Calculated properties

| Compound | Space group | Theory | Estimated depth of the Ce³⁺ 5d level below the conduction band edge [eV] |
|---|---|---|---|
| M-type LuTaO4 | C2/c, #15 | PBEsol, at the ground state's structure | 0.06 |